Computed values

Within r2SCAN (VASP), Al occupying the Si lattice site at a (4,4)-type quadruple Shockley fault lying in the (0001) plane of silicon carbide (space group P6$_{3}$mc) (4H, Zhdanov symbol read toward the Si-face, q = -1, referenced to its hexagonal site in bulk on the low-energy side of the polar stacking fault) (remark: not checked against measurements; uncertain by about 0.01 eV from the potential step across the fault) is found to have a site energy at 0.9 Å from the fault center toward the anion face (hexagonal stacking) of 0.131 eV, a site energy at 1.6 Å from the fault center toward the cation face (cubic stacking) of 0.143 eV, a segregation energy E$_{seg}$ (negative if favorable) in locally cubic stacking, 3.5 Å from the fault center on the anion-face side of 0.197 eV, a site energy at 4.1 Å from the fault center toward the cation face (cubic stacking) of 0.139 eV and a segregation energy E$_{seg}$ (negative if favorable) in locally cubic stacking, 13.5 Å from the fault center on the anion-face side of 0.259 eV.
The $\mathrm{V_{Hf}}$–$\mathrm{H_{i}}$ complex in ordered Hf$_{0.5}$Zr$_{0.5}$O$_{2}$ (space group Pc) (polar orthorhombic phase, Hf and Zr in alternate (001) planes, charge -3, atom: O with 1 H at 0.97 Å, 1 Hf at 2.14 Å and 1 Zr at 2.18 Å, 1.0 Å from the defect) was studied in DFT-r2SCAN, where its net Bader charge on O in the ground state equals -1.37 e and its change in O Bader charge relative to the perfect crystal equals -0.05 e.